DFT results

formula  space group  system  method  remark  result
VWCN  P3m1  -0.8% uniaxial strain along [11-20]  PBEsol+DMFT  -  largest local d moment surviving at long times in the paramagnet 0.082 μ_B; maximum instantaneous local moment of a d shell 1.730 μ_B; quasiparticle mass enhancement 1/Z 1.182
ilmenite-type MnSnO3  -  -  PBEsol+DMFT  not the ground state  largest local d moment surviving at long times in the paramagnet 4.861 μ_B; maximum instantaneous local moment of a d shell 4.875 μ_B
trigonal LaTiPt2Ge2  P-3m1  -  PBEsol+DMFT  -  largest local d moment surviving at long times in the paramagnet 0.279 μ_B; maximum instantaneous local moment of a d shell 1.599 μ_B; quasiparticle mass enhancement 1/Z 1.152
trigonal CaCo2O6  P-31m  +2.25% uniaxial strain along [11-20], other dimensions held  PBEsol+DMFT  -  largest local d moment surviving at long times in the paramagnet 1.402 μ_B; maximum instantaneous local moment of a d shell 2.003 μ_B; quasiparticle mass enhancement 1/Z 2.839
tetragonal Mn2P  I4/mcm  +3.6% shear strain between [001] and [110]  PBEsol+DMFT  -  largest local d moment surviving at long times in the paramagnet 0.729 μ_B; maximum instantaneous local moment of a d shell 2.074 μ_B; quasiparticle mass enhancement 1/Z 1.847
orthorhombic Al4PtNi  Cmmm  -  PBEsol+DMFT  -  largest local d moment surviving at long times in the paramagnet 0.074 μ_B; maximum instantaneous local moment of a d shell 0.950 μ_B; quasiparticle mass enhancement 1/Z 1.085
L12 TiIr3  -  -  PBEsol+DMFT  -  largest local d moment surviving at long times in the paramagnet 0.025 μ_B; maximum instantaneous local moment of a d shell 1.566 μ_B; quasiparticle mass enhancement 1/Z 1.015
B2 RuAl  Pm-3m  -  PBEsol+DMFT  -  largest local d moment surviving at long times in the paramagnet 0.123 μ_B; maximum instantaneous local moment of a d shell 1.409 μ_B; quasiparticle mass enhancement 1/Z 1.201
tetragonal Sc3CoPt2  P4/mmm  -  PBEsol+DMFT  -  largest local d moment surviving at long times in the paramagnet 0.467 μ_B; maximum instantaneous local moment of a d shell 1.490 μ_B; quasiparticle mass enhancement 1/Z 1.439
Ti4ZrN4  I4/m  -  PBEsol+DMFT  -  largest local d moment surviving at long times in the paramagnet 0.087 μ_B; maximum instantaneous local moment of a d shell 1.461 μ_B; quasiparticle mass enhancement 1/Z 1.136
tetragonal Ta3ZrTi2N6  P4/mmm  -  PBEsol+DMFT  -  largest local d moment surviving at long times in the paramagnet 0.130 μ_B; maximum instantaneous local moment of a d shell 1.462 μ_B; quasiparticle mass enhancement 1/Z 1.097
orthorhombic Fe2PdPtNi4B4  Amm2  -  PBEsol+DMFT  -  largest local d moment surviving at long times in the paramagnet 1.367 μ_B; maximum instantaneous local moment of a d shell 2.147 μ_B; quasiparticle mass enhancement 1/Z 2.297
trigonal V2CN  P3m1  -  PBEsol+DMFT  -  largest local d moment surviving at long times in the paramagnet 0.472 μ_B; maximum instantaneous local moment of a d shell 1.802 μ_B; quasiparticle mass enhancement 1/Z 1.360
tetragonal ScRuCo2C  P4/mmm  -  PBEsol+DMFT  -  largest local d moment surviving at long times in the paramagnet 0.345 μ_B; maximum instantaneous local moment of a d shell 1.486 μ_B; quasiparticle mass enhancement 1/Z 1.709
hexagonal VFeSb  P63/mmc  -3% uniaxial strain along [1-100]  PBEsol+DMFT  -  largest local d moment surviving at long times in the paramagnet 0.631 μ_B; maximum instantaneous local moment of a d shell 2.006 μ_B; quasiparticle mass enhancement 1/Z 1.674
Hf2NbN2  R3m  -  PBEsol+DMFT  -  largest local d moment surviving at long times in the paramagnet 0.085 μ_B; maximum instantaneous local moment of a d shell 1.585 μ_B; quasiparticle mass enhancement 1/Z 1.014